Calculated properties

When IrAuS$_{2}$ (R$\bar{3}$m) is calculated with PET-OMat-S (machine-learned potential), the bulk modulus K is 113 GPa.

When Pt$_{2}$SOTe$_{2}$ (Cm) is calculated with HSE12, the calculated E$_{gap}$ is 0.00 eV.